{"compound": "Si0.9375Ge0.0625/Si0.3125Ge0.6875 interface, coherently strained to (001)-oriented Si", "method": "HSE06 with spin–orbit coupling", "electron barrier from the first layer into the second [eV]": 0.229, "hole barrier from the first layer into the second [eV]": -0.651, "calculated first layer's gap [eV]": 1.07, "calculated second layer's gap [eV]": 0.651}
{"compound": "RbTbS2 (0001)/NaHoS2 (0001) interface", "method": "r2SCAN+rVV10", "work of separation [J/m²]": 1.20, "shortest distance across [Å]": 3.03, "interface dipole [eV]": -1.86}
{"compound": "Fm-3m Ca(110) on Fd-3m Ge(110), fit 3", "method": "r2SCAN+rVV10 with HSE06 band edges", "remark": "this method failed a lab check: a barrier's change between two metals on one substrate", "electron barrier [eV]": 0.438, "hole barrier [eV]": 0.233}
{"compound": "SiC2N4 (110)/Cu3TaSe4 (110) interface", "method": "r2SCAN+rVV10", "work of separation [J/m²]": 0.197, "shortest distance across [Å]": 1.91, "interface dipole [eV]": -0.165}
{"compound": "Cmcm TiSi2(021) on R-3m Bi2GeTe4(0001)", "method": "r2SCAN+rVV10", "remark": "this method failed a lab check: work of separation", "work of separation [J/m²]": 0.429}
{"compound": "CaI2/MoSSe van der Waals heterostructure", "method": "r2SCAN+rVV10 with HSE06 band edges", "remark": "this method failed a lab check: barrier for holes", "hole barrier from the lower sheet into the upper [eV]": 1.51}
{"compound": "Zr5Al3C (0001) on top of GaAs (111)B, coincidence cell 2", "method": "r2SCAN+rVV10 with HSE06 band edges", "remark": "this method failed a lab check: a barrier's change between two metals on one substrate", "electron barrier [eV]": 0.772, "hole barrier [eV]": 0.533}
{"compound": "Hg0.375Mg0.625Se/CdS interface, coherently strained to (001)-oriented InP", "method": "HSE06 with spin–orbit coupling", "electron barrier from the first layer into the second [eV]": -0.0619, "hole barrier from the first layer into the second [eV]": 0.462, "calculated first layer's gap [eV]": 1.69, "calculated second layer's gap [eV]": 2.09}
{"compound": "TiPtGe (100)/Ba2MgWO6 (100) interface, coincidence cell 2", "method": "r2SCAN+rVV10", "work of separation [J/m²]": 1.35, "shortest distance across [Å]": 2.06, "interface dipole [eV]": 2.38}
{"compound": "monolayer PtTe2 in contact with W (110)", "method": "r2SCAN+rVV10 with HSE06 band edges", "remark": "the sheet didn't stay whole; this method failed a lab check: a barrier's change between two contacts, against spectra", "electron barrier [eV]": 1.05, "hole barrier [eV]": -0.395}
{"compound": "rock-salt lead telluride", "observed": "smallest direct gap 0.32 eV (rocksalt, 300 K, direct), band gap 0.31 eV (cubic, 298 K)", "method": "HSE06", "calculated least direct gap [eV]": 1.15, "calculated band gap with spin-orbit coupling [eV]": 0.19}
{"compound": "TiO2 (110) [P4_2/mnm]/SrGa2Te4 (010) interface", "method": "r2SCAN+rVV10", "work of separation [J/m²]": 0.432, "shortest distance across [Å]": 2.49, "interface dipole [eV]": 0.947}